Simulation summary

gadolinium-doped wurtzite GaN (33.3% of cation sites) ((0001) film at -1% biaxial strain, one quasi-random Ga32Gd16N48 cell, lowest unconstrained path found for polarization reversal in 48 formula units) was studied in HSE06 on r2SCAN+rVV10 geometries (remark: 4f levels left out), where its theoretical bandgap energy (at the transition state) equals 2.65 eV.
Within LAK ΔSCF on r2SCAN geometries, an In atom (with a share of the trapped electrons; neighbours O at 2.18, 2.21, 2.22 and 2.22 Å; H at 2.14 Å; nearest metal Ga at 2.60 Å; 1.55 Å from the defect) at an O vacancy holding one H (charge -1; as H on metal; the missing O was bonded to 1 In, 2 Ga and 1 Zn; nearest metals In at 1.6 Å, Ga at 2.0 Å, Ga at 2.1 Å, Zn at 2.7 Å and Ga at 3.5 Å) in amorphous In-Ga-Zn oxide (In:Ga:Zn = 2:3:1) (remark: not checked against measurements; a learned potential made the glass; it may ionize in a larger cell; metals trap two of the electrons, and in HSE06 such forms are almost never as stable as charge +1; without the cell's charged background, about 0.2 eV higher per unit of positive charge) is found to have an In 3d chemical shift in binding energy, referenced to the average of all In sites in the defect-free film of -0.65 eV.
Within r²SCAN, a Zn atom (neighbours O at 1.88, 1.89 and 1.90 Å; nearest metal Zn at 2.74 Å; 2.22 Å from the defect) at an O vacancy (charge +2; the missing O was bonded to 1 In and 3 Zn; nearest metals Zn at 2.2 Å, Zn at 2.2 Å, In at 2.6 Å, Zn at 2.6 Å and Zn at 3.5 Å) in amorphous In-Zn-O with In:Zn = 1:3 (remark: such values missed their lab check; a learned potential made the glass) is found to have a ⁶⁷Zn quadrupolar coupling constant C_Q of 54.0 MHz and a η_Q of 0.11.
Within GGA-PBEsol, the band of the symmetric stretch of H bonded to Mo and Si (mixed with the antisymmetric stretch of H bonded to Mo and Si; one mode per cell) at the reacting site before the step SiH2* → SiH* + H* (earlier: SiH4 dissociates at its bond to H, then the fragment gives H to the face) on Mo(110) (clean) (1.1 nm² cell) (remark: not checked against measurements) is found to have an I_IR per cell (E ⊥ surface) of 7.1 km/mol.
the gas-phase dissociative ionization e⁻ + Ti(NMe2)3(OSiH3) → Ti(NMe2)3⁺ + SiH3O + 2 e⁻ was studied in ωB97M-V//ωB97X-D3(BJ) (remark: not checked against measurements), where its 0 K thermochemical threshold energy equals 10.99 eV.
Within RPBE-D3(0) on r2SCAN+rVV10 geometries, O/1H-WSe2 (one O atom, pristine free-standing monolayer) (remark: r2SCAN+rVV10 missed the one such barrier measured; a lower site may be missing; a trap on the path costs more to leave; the highest hop lies on one face, not in the crossing; partly strain, at r2SCAN+rVV10's lattice constant) is found to have an activation barrier for migration from the landing site through the 2D layer of 1.56 eV.
the reaction AlH3(N(CH3)3)* → AlH2(N(CH3)3)* + H* on Al/Ir-terminated IrAl(110) precovered with 9.8 F per nm² (1.02 nm² cell) was studied in RPBE//rev-vdW-DF2 (remark: the surface itself rearranges; a bond is so stretched that an adsorbate may be little more than its pieces; the layer rearranges into a lower form than its reference; it may split as it lands; the layer has a lower arrangement that the search missed; counts from the reactant's rearranged layer; the top may be too high, as its layer is in a higher form than the reactant's; the search may have missed a lower arrangement of the layer; may include a further rebuilding of the surface), where its barrier height from the adsorbed reactant to the transition state equals 0.39 eV.
Within r²SCAN, polar orthorhombic ZrO2 (space group Pca2_1) with 6.25% of the cations replaced by Mg and 12.5% by Nb (stress-free, one quasi-random Zr26Nb4Mg2O64 cell, single domain, axis 1 the long one and 3 along the polarization as counted from fluorite) (remark: not checked against measurements) is found to have a piezoelectric coefficient e33 of -1.70 C/m², a piezoelectric coefficient e31 of -2.92 C/m², a piezoelectric coefficient e32 of -2.21 C/m², a piezoelectric coefficient e15 of -0.40 C/m² and a piezoelectric coefficient e24 of 0.79 C/m².
A defect pair of the Cu interstitial and a Ca atom occupying a Hf lattice site in monoclinic HfO2 (charge 0, spin 1/2, about C1 symmetry, nucleus: Ca with 7 O at 2.19 to 2.40 Å and 1 Cu at 2.52 Å, part of the defect, 2.52 Å from the atom with the most spin) was studied in DD-PBE0 on HSE06 geometries, where its quadrupole coupling constant e²qQ/h of ⁴³Ca equals 1.26 MHz and its spin density integrated over the atom's Voronoi cell equals -0.003 electrons.
Within LC-ωPBE-D3(BJ)/SMD//B3LYP-D4, Si–Si bond rupture in aqueous medium with HF as the etching species (silicon represented by the cluster SiH2(SiH3)–SiH3) (1 further explicit water, etchant at 1 mol/L, associative path) (remark: this method missed its lab check) is found to have a ΔG_RC relative to isolated reactants (T = 25 °C) of 22.5 kJ/mol, a Gibbs free energy difference ΔG at 25 °C of transition state 1 (Si-F formation accompanied by H transfer) with respect to the sum of the isolated reactants of 159.2 kJ/mol, a ΔG‡ measured from the separated reactants at 25 °C (TS2: Si–Si scission and H transfer) of 162.5 kJ/mol and a Gibbs free energy of the product complex relative to the separated reactants at 25 °C of -39.7 kJ/mol.
Within r2SCAN ΔSCF, an In atom (with a share of the trapped electrons; neighbours O at 2.12, 2.16, 2.24 and 2.26 Å; nearest metal In at 2.92 Å; 2.81 Å from the defect) at interstitial H (charge -1; as a hydroxyl; nearest metals Zn at 2.5 Å, Zn at 2.6 Å, Zn at 2.6 Å, In at 2.7 Å and In at 2.8 Å) in amorphous In-Zn oxide (In:Zn = 2:1) (remark: not checked against measurements; a learned potential made the glass; it may ionize in a larger cell; metals trap two of the electrons, and in HSE06 such forms are almost never as stable as charge +1; without the cell's charged background, about 0.2 eV higher per unit of positive charge) is found to have an In 3d chemical shift in binding energy, referenced to the average of all In sites in the defect-free film of -0.26 eV.
Within RPBE on r2SCAN+rVV10 geometries, a shorted capacitor of tetragonal (P4mm) BaTiO3 (001) between Pt(001) electrodes (17 cation planes thick, ending in TiO2, fcc Pt strained to fit the film, abrupt single-domain model, with Sn in place of all the outermost cations at its top interface, polarized toward the top interface) (remark: not checked against measurements) is found to have an out-of-plane internal field E_int in the film (positive if parallel to the polarization) of 3.0 MV/cm.
Within r2SCAN+rVV10 on rescaled rev-vdW-DF2 geometries, C in a subsurface interstitial site below the Si-terminated (011) face of RhSi in the MnP structure (axes b < a < c, 1.3 C atoms/nm², most stable site up to 2.15 Å deep) (remark: the same calculation in rev-vdW-DF2 missed its lab check on pure metals) is found to have a carbon absorption energy from CH4 gas with release of 2 H2 to the gas phase (positive = endothermic) of 4.18 eV and an E_rel with respect to C_ads of 1.20 eV.
Within optB86b-vdW on r2SCAN geometries, Re migration by the vacancy mechanism in RhAl (Pm-3m) (on Al's site, paired with a vacancy of Al) (remark: not checked against measurements) is found to have an impurity–vacancy binding energy (positive if attractive) of 0.06 eV.
Within GGA-PBEsol, substitutional Ta in bcc Fe (remark: the same calculation in RPBE missed its lab check) is found to have a defect relaxation volume of 7.4 Å^3, a slope of the defect formation energy versus biaxial strain in the (110) plane (tensile positive) of -129 meV/% and a ∂E_form/∂ε for [100] uniaxial loading with free lateral relaxation, tensile strain positive of -32 meV/%.
A defect pair of an In vacancy and a Zn atom occupying an In lattice site in bixbyite In2O3 (on the In site with 6 O neighbours at a mean 2.18 Å and the In site with 6 O neighbours at a mean 2.19 Å, net spin 2 μB at charge 0 and 1 μB at charge -1) was studied in HSE, where its acceptor ionization energy (0/1−) equals 1.67 eV and its (0/1−) charge transition level below the CBM equals 0.93 eV.